At the vdW-DF-cx level, a (100)-oriented surface of Ir1 O3 Sr2 in No. 71 (film 7.3 angstroms in thickness) shows a specific surface energy of 1.53 J/m^2.
At the r²SCAN+D3(BJ) level, Sn2ReWS6Se2 in Cm shows a V/N of 21.2 Å³/atom.